Task: estimate the PBEsol+DMFT result for a (001) film of TaRh (about 11 Å thick ({0001} on the underlying hexagonal axes), with Ir for the outermost Rh).
Answer: largest lasting moment of a d shell in the paramagnet 0.052 μB, largest instantaneous moment of a d shell 1.262 μB and mass enhancement of the quasiparticles 1.017